First-principles data

gaseous BH2(NEtMe), name: (ethylmethylamino)borane by r²SCAN-D4//ωB97X-D3(BJ) (remark: not checked against measurements) => adiabatic ionization energy 8.77 eV
aqueous conversion of [Ni(NH2OH)(H2O)5]²⁺ (octahedral, triplet, ligand bound by 1 amine N, protonated at O on N) to [Ni(NH2OH)(H2O)5]²⁺ (octahedral, triplet, ligand bound by 1 O on N, protonated at amine N), ligand, in any protonation state: hydroxylamine by LC-ωPBE-D3(BJ)/SMD//B3LYP-D4 with no outer waters (remark: not checked against measurements) => standard ΔG at 25 °C 8.4 kJ mol⁻¹
Σ5 (310)[001] symmetric tilt GB in CsCl-type NiAl with P on Al sites, with 1.29 solute atoms per square nanometre by PBEsol + Landauer transport (remark: the same calculation in r2SCAN missed its lab check on pure metals' clean boundaries; may not be converged) => solute contribution to the specific grain boundary resistance 0.129 fΩ m², ASR (area-specific resistance) 0.685 fΩ m², mean electron reflection probability 40.8 %, Landauer conductance per unit area 0.5957 ×10¹⁵ S/m²
gaseous MoCpMe⁺, quartet, cation of: (cyclopentadienyl)(methyl)molybdenum by ωB97X-D3(BJ) => Hirshfeld charge on Mo 0.78 e, charge on the Cp moiety from Hirshfeld population analysis 0.31 e, Hirshfeld charge of the methyl ligand -0.09 e, Hirshfeld spin on Mo 2.72, Hirshfeld α − β electron population of the cyclopentadienyl ligand 0.20, Hirshfeld spin population on the methyl ligand 0.08